First-principles data

At the BEEF-vdW on rescaled rev-vdW-DF2 geometries level, H absorbed interstitially just under the (110) surface of Mo (H areal density 1.8 nm⁻², energetically preferred site between 2.15 and 4.3 Å deep) (remark: the same calculation in rev-vdW-DF2 missed its lab check on pure metals) shows an absorption energy per H atom with respect to H2 gas (negative when exothermic) of 0.77 eV and an energy with respect to surface-adsorbed H of 1.33 eV. According to rev-vdW-DF2, Cl absorbed interstitially just under the (100) surface of Rh (Cl areal density 1.7 nm⁻², energetically preferred site between 2.15 and 4.3 Å deep) (remark: this method missed its lab check on pure metals; a host atom moved far off its site) has an absorption energy E_abs of Cl referenced to HCl(g) − 1/2 H2(g) (negative when exothermic) of 5.25 eV and an energy with respect to surface-adsorbed Cl of 6.82 eV. According to BEEF-vdW on rescaled rev-vdW-DF2 geometries, S absorbed interstitially just under the (111) surface of Al (S: 2.0 at./nm², strongest-binding site ≤ 2.15 Å deep) (remark: the same calculation in rev-vdW-DF2 missed its lab check on pure metals; a host atom moved far off its site) has an E_abs(S) relative to gas-phase H2S minus H2 (negative = energetically favorable) of 0.61 eV and an energy with respect to surface-adsorbed S of 2.39 eV. At the RPBE on rescaled rev-vdW-DF2 geometries level, subsurface F_i in WSi2(112) (tetragonal, Si termination) (F areal density 1.2 nm⁻², energetically preferred site between 2.15 and 4.3 Å deep) (remark: the same calculation in rev-vdW-DF2 missed its lab check on pure metals; metastable, as a structure with a displaced host atom lies lower) shows an absorption energy E_abs of F referenced to HF(g) − 1/2 H2(g) (negative when exothermic) of 4.94 eV and an energy with respect to surface-adsorbed F of 6.59 eV. According to rev-vdW-DF2, H absorbed interstitially just under the (100) surface of Ir (H areal density 1.7 nm⁻², energetically preferred site between 2.15 and 4.3 Å deep) (remark: this method missed its lab check on pure metals; the real surface reconstructs, unlike this one) has an absorption energy per H atom with respect to H2 gas (negative when exothermic) of 0.95 eV. At the BEEF-vdW on rescaled rev-vdW-DF2 geometries level, subsurface interstitial H under the Ru/Si-terminated CsCl-type RuSi(110) surface (H: 1.4 at./nm², strongest-binding site ≤ 2.15 Å deep) (remark: the same calculation in rev-vdW-DF2 missed its lab check on pure metals) shows an absorption energy per H atom with respect to H2 gas (negative when exothermic) of 1.10 eV and an energy with respect to surface-adsorbed H of 1.15 eV. At the RPBE on rescaled rev-vdW-DF2 geometries level, an interstitial O atom beneath the RuAl(100) surface with Al termination (O: 1.4 at./nm², strongest-binding site ≤ 2.15 Å deep) (remark: the same calculation in rev-vdW-DF2 missed its lab check on pure metals) shows an E_abs(O) relative to gas-phase H2O minus H2 (negative = energetically favorable) of 3.04 eV and an energy with respect to surface-adsorbed O of 3.91 eV. According to RPBE on rescaled rev-vdW-DF2 geometries, H absorbed interstitially just under the (111) surface of Cu (H areal density 2.0 nm⁻², energetically preferred site between 2.15 and 4.3 Å deep) (remark: the same calculation in rev-vdW-DF2 missed its lab check on pure metals) has an absorption energy per H atom with respect to H2 gas (negative when exothermic) of 0.60 eV and an energy with respect to surface-adsorbed H of 0.67 eV. According to BEEF-vdW on rescaled rev-vdW-DF2 geometries, subsurface C_i beneath Al/Ni-terminated NiAl(110) (C areal density 1.4 nm⁻², energetically preferred site between 2.15 and 4.3 Å deep) (remark: the same calculation in rev-vdW-DF2 missed its lab check on pure metals; a whole plane shifted sideways, so it may depend on the slab's size) has a C absorption energy relative to CH4(g) − 2 H2(g) (negative if exothermic) of 3.95 eV and an energy with respect to surface-adsorbed C of 1.69 eV. According to r2SCAN+rVV10 on rescaled rev-vdW-DF2 geometries, subsurface N_i in MoSi2(112) (tetragonal, Si termination) (N: 1.2 at./nm², strongest-binding site ≤ 2.15 Å deep) (remark: the same calculation in rev-vdW-DF2 missed its lab check on pure metals) has an incorporation energy of N with μ_N = E(NH3) − 3/2 E(H2) (gas-phase molecules, negative when exothermic) of 2.01 eV and an energy with respect to surface-adsorbed N of 2.03 eV. At the BEEF-vdW on rescaled rev-vdW-DF2 geometries level, subsurface C_i beneath Al/Co-terminated CoAl(110) (C: 1.5 at./nm², strongest-binding site ≤ 2.15 Å deep) (remark: the same calculation in rev-vdW-DF2 missed its lab check on pure metals) shows a C absorption energy relative to CH4(g) − 2 H2(g) (negative if exothermic) of 2.58 eV and an energy with respect to surface-adsorbed C of 0.76 eV. At the RPBE on rescaled rev-vdW-DF2 geometries level, an interstitial C atom beneath the NbSi2(10-12) surface with Si termination (C areal density 1.0 nm⁻², energetically preferred site between 2.15 and 4.3 Å deep) (remark: the same calculation in rev-vdW-DF2 missed its lab check on pure metals) shows a C absorption energy relative to CH4(g) − 2 H2(g) (negative if exothermic) of 3.86 eV and an energy with respect to surface-adsorbed C of 1.66 eV. According to BEEF-vdW on rescaled rev-vdW-DF2 geometries, subsurface chlorine occupying an interstitial position in Al-terminated theta-CuAl2(001) (Cl areal density 1.4 nm⁻², energetically preferred site between 2.15 and 4.3 Å deep) (remark: the same calculation in rev-vdW-DF2 missed its lab check on pure metals; metastable, as a structure with a displaced host atom lies lower) has an absorption energy E_abs of Cl referenced to HCl(g) − 1/2 H2(g) (negative when exothermic) of 2.41 eV and an energy with respect to surface-adsorbed Cl of 3.97 eV. According to BEEF-vdW on rescaled rev-vdW-DF2 geometries, subsurface P_i beneath Al/Sc-terminated Al3Sc(111) (P areal density 1.1 nm⁻², energetically preferred site between 2.15 and 4.3 Å deep) (remark: the same calculation in rev-vdW-DF2 missed its lab check on pure metals; a host atom moved far off its site; metastable, as a structure with a displaced host atom lies over 1 eV lower) has an incorporation energy of P with μ_P = E(PH3) − 3/2 E(H2) (gas-phase molecules, negative when exothermic) of 1.22 eV and an energy with respect to surface-adsorbed P of 2.52 eV. At the BEEF-vdW on rescaled rev-vdW-DF2 geometries level, subsurface interstitial H under the ferromagnetic Co(0001) surface (H areal density 2.1 nm⁻², energetically preferred site between 2.15 and 4.3 Å deep) (remark: the same calculation in rev-vdW-DF2 missed its lab check on pure metals) shows an absorption energy per H atom with respect to H2 gas (negative when exothermic) of 0.33 eV and an energy with respect to surface-adsorbed H of 0.67 eV. According to rev-vdW-DF2, subsurface B_i in TiSi2(111) (C54 phase, Si termination) (axes a < b < c, 1.5 B atoms/nm², most stable site 2.15 to 4.3 Å deep) (remark: this method missed its lab check on pure metals; the clean surface is partly reconstructed) has an incorporation energy of B with μ_B = E(BH3) − 3/2 E(H2) (gas-phase molecules, negative when exothermic) of -0.22 eV and an energy with respect to surface-adsorbed B of 0.51 eV.